Simulation summary

formula & space group & system & method & remark & result \\
\hline
Sr2PdCu3Sn4 & P-4m2 & neutral Pd-on-Sn antisite (site 2 of 3), 30-atom cell & r2SCAN+D3(BJ)-ATM & - & density of states within about 0.4 eV of the Fermi level 0.409 states/eV per atom \\
ZrAg2In & Fm-3m & neutral In vacancy, 32-atom cell, from the pure elements & DFT (LDA) & doubtful & defect formation energy 1.9 eV \\
yttrium telluride Y8Te & P-62m & neutral vacancy on the yttrium sublattice (13-fold site), 27-atom cell & DFT-r2SCAN & - & density of states within about 0.4 eV of the Fermi level 1.180 states/eV per atom \\
AuCsSe2S & C2/c & (001) face, 3.5 Å film & DFT (LDA) & - & electron affinity 3.0 eV \\
beta1-AlCu3 & - & zinc-for-copper substitution (next to 8 Cu), 4.17% Zn & DFT-r2SCAN & - & density of states within about 0.4 eV of the Fermi level 0.263 states/eV per atom \\
Ag2Sn intermetallic & P-62m & - & vdW-DF2 & - & density of states within about 0.4 eV of the Fermi level 0.314 states/eV per atom \\
Y8ZnAl2 & P-1 & Lu substituting for Y (next to 2 Al, 10 Y and 1 Zn), 1 in 24 & r2SCAN+SOC & doubtful: it includes the strain energy of another functional's geometry & substitution energy 0.1 eV \\
Mg2CuGa8 intermetallic & Cmmm & indium-for-gallium substitution (site 1 of 3), 1 in 24 & DFT-PBEsol & - & density of states within about 0.4 eV of the Fermi level 0.376 states/eV per atom \\
Ta7Mo intermetallic & R-3m & (11-20) face, 6.9 Å film & DFT-PBEsol & - & density of states within about 0.2 eV of the Fermi level 1.198 states/eV per atom \\
Zn3MgSTe3 & Amm2 & selenium-for-sulfur substitution, 1 in 4 & DD-RSH-CAM & - & computed widest gap near the Fermi level 1.797 eV; computed gap between filled and empty levels 1.797 eV \\
francium copper sulfide FrCu3S2 & P-3m1 & - & DSH & - & computed widest gap near the Fermi level 3.900 eV; computed gap between filled and empty levels 3.900 eV \\
palladium sulfide Pd2S3 & Pmmn & atomically thin sheet, 2 layers & rVV10 & - & cleavage energy 0.3 J/m² \\
ScZr3Cu4 intermetallic & P4/mmm & - & SevenNet-0 (machine-learned potential) & - & bulk modulus 111 GPa \\
Mo2WSSe5 & Cm & - & PET-OMAD-S+D3(BJ) (machine-learned potential) & - & lowest optical phonon at the zone centre (negative if imaginary) 102.4 cm⁻¹ \\
In2Al intermetallic & Fddd & neutral vacancy on the indium sublattice (13-fold site), 36-atom cell & DFT-r2SCAN & - & density of states within about 0.4 eV of the Fermi level 0.427 states/eV per atom \\
uranium bismuth telluride UBiTe & P4/nmm & (001) face, 8.9 Å film & DFT-HSE06 & - & net moment 1.0 μB per atom \\
Mg3SnSTeSe2 & Cm & - & optB86b-vdW & doubtful: it includes the strain energy of another functional's geometry & energy of formation -1.0 eV per atom \\
ZrNbFe2As2 & Pmn21 & - & PET-OMat-S (machine-learned potential) & - & elastic Debye temperature 432.4 K \\
bismuth rhodium bromide BiRhBr6 & C2 & atomically thin sheet, 1 layer & rVV10 & - & ionization potential 6.5 eV \\
Ba3Pd2Cu2 intermetallic & C2/m & (010) face, 6.6 Å film & DFT-PBEsol & - & work function 2.8 eV \\
WSeTe & C2/m & - & rVV10 & - & volume 25 Å³ per atom \\
cadmium mercury telluride Cd2HgTe3 & - & (010) slab, about 14 Å thick ({110} on the underlying cubic axes), with S for the outermost Te & TASK & - & computed smallest direct gap 1.435 eV \\
Fe5Sn intermetallic & P-3m1 & (10-10) face, 10.6 Å film & DFT-PBEsol & - & surface energy 2.4 J/m² \\
magnesium zinc oxide MgZn3O4 & Cmcm & (100) face, 7.8 Å film & DFT-r2SCAN & - & mean distance to the nearest neighbour 1.881 Å; distance between the film's outermost nuclei 6.861 Å; shortest distance between two atoms 1.841 Å \\
AuSb2S2 & P-1 & cadmium-for-gold substitution, 1 in 6 & DFT (LDA) & doubtful: it includes the strain energy of another functional's geometry & substitution energy 0.5 eV \\
hafnium zirconium tantalum selenide HfZrTaSe6 & - & neutral vacancy on the hafnium sublattice in a sheet, 36-atom cell, from the pure elements & DFT-PBEsol & - & defect formation energy 4.6 eV \\
palladium bismuth oxide Pd6BiO8 & Fm-3m & neutral vacancy on the oxygen sublattice, 30-atom cell, from the pure elements & MACE-MPA-0 (machine-learned potential) & - & defect formation energy 3.1 eV \\
Ru2ZnAl3 & P4/mmm & Mg substituting for Zn, 1 in 4 & DFT-PBEsol & - & substitution energy 0.4 eV \\
Ru2NiAg intermetallic & Cmmm & indium-for-silver substitution, 1 in 9 & DFT-PBEsol & - & density of states within about 0.4 eV of the Fermi level 1.425 states/eV per atom \\
magnesium yttrium copper phosphide MgYCuP2 & P3m1 & (11-20) face, 8.0 Å film & DFT-HSE06 & - & mean distance to the nearest neighbour 2.489 Å; distance between the film's outermost nuclei 6.154 Å; shortest distance between two atoms 2.350 Å \\
Mo2Ru2CN & Pm & - & r2SCAN+SOC & - & density of states within about 0.4 eV of the Fermi level 0.577 states/eV per atom \\
BaMg2AgGa intermetallic & I4mm & (100) face, 7.0 Å film & DFT-PBEsol & - & work function 3.2 eV \\